formula & system & functional & remark & Q_Bader of N (ground state) [e] & Bader charge of N with the core hole (hole charge included) [e] & range of initial-state N 1s core-level shifts among like atoms (max − min) [eV] \\
\hline
clean (10-10) surface of β-Si3N4 & surface N atom (bonded to 3 Si; 2.0 Å below the adsorbate-free surface's top heavy atom; one of 3 alike) beside intact adsorbed HNMe2, coverage 0.76 × 10¹⁴ cm⁻² & r2SCAN on r2SCAN+rVV10 geometries & a bond of the surface opens & -2.32 & -1.75 & 0.32 \\